According to DFT-PBEsol, cubic AuK₄Cl₃ (space group Pm-3m, #221) has a static permittivity of 6.

At the DFT-PBEsol level, rhombohedral Ba₂SiAl (space group R3m, #160) shows a lowest optical phonon at the zone centre (negative if imaginary) of 44.22 cm⁻¹.